formula & space group & method & highest zone-centre vibrational wavenumber excluding the longitudinal-optical (LO) shift [cm^-1] & phonon frequency ω of the strongest Raman-active mode with 120 < ω < 400 cm⁻¹ [cm^-1] & Raman efficiency of the most intense line between 120 and 400 cm⁻¹ [10⁻⁹ per cm and steradian] & differential Raman cross-section per unit volume summed over all non-LO lines between 120 and 400 cm⁻¹ [10⁻⁹ per cm and steradian] & integrated intensity of the strongest Raman peak between 120 and 400 cm⁻¹ relative to the whole spectrum [%] \\
\hline
RbGeCl3 & P-3m1 & r²SCAN+rVV10 & 348 & 154 & 165.1 & 446.6 & 35 \\